crystal; symmetry; method; remark; result; measured
Gd2Zn2O5; Pbcn; DFT-r2SCAN; -; volume per atom 13.3 Å³/atom; -
LaZnO2; P-1; DFT-r2SCAN; -; formation energy per atom -2.57 eV per atom; -
FeO; C2/c; r2SCAN+U; -; incompressibility 160 GPa; FeO (cubic wustite, Fm-3m): bulk modulus 149 GPa (298 K, isothermal, nonstoichiometric Fe_xO with x = 0.90-0.98, fitted with pressure derivative 3.5, hydrostatic X-ray compression)
Ba2SmMgN3; Cm; DFT-r2SCAN; -; formation energy per atom -0.92 eV per atom; -
ZnAl2TaS6; P2/m; r2SCAN+rVV10; -; "calculated density 4.45 g cm⁻³; energy relative to competing phases 26 meV atom⁻¹; cohesion energy 4.79 eV per atom; density of states at the Fermi level 0.09 per eV per atom"; -
CuMoO4; Cmcm; DFT-HSE06; -; calculated energy gap 3.67 eV; -
NiGeWO6; P2/c; r2SCAN+U; -; net spin moment 0.00 μB per atom; -
SiAs4O12; P2_1/c; DFT-r2SCAN; -; "G 64.4 GPa; modulus of elasticity 148 GPa"; -
Mg4InPSe4; P6_3mc; r2SCAN+rVV10; -; net spin moment 0.00 μB per atom; -
(111) Fe3Al surface; Pm-3n; DFT-r2SCAN; -; surface energy γ 2.15 J/m2; -
Ba3Ti6Ta2O21; P6_3/mcm; DFT-r2SCAN; the magnetic order is undecided; "largest atom-resolved magnetic moment 0.14 Bohr magnetons; magnetization 0.06 T; absolute spin polarisation at the Fermi level 100 %"; -
Ag3VO4; P-42_1c; DFT-r2SCAN; -; net spin moment 0.00 μB per atom; -